DFT results

CaYAuGe [F-43m], Ga substituting for Ge, 1 in 8 by TM (remark: doubtful: it includes the strain energy of another functional's geometry) => energy of substitution 0.29 eV
K3LaBr6 [R-3], (11-20) slab, 16.5 Å slab by DFT-PBEsol => calculated energy gap 3.19 eV
Y4AuAsSe2 [P2/m], neutral As-on-Se antisite (site 1 of 2), 32-atom cell by DFT-r2SCAN => DOS within ~0.4 eV of EF 0.538 states/eV per atom
KCaAs [P4/nmm] by DFT-PBEsol => min. optical phonon freq. at Γ (imag. as negative) 48.71 cm^-1, ⟨ε∞⟩ 5.925, zero-frequency electronic refractive index (directional average) 2.434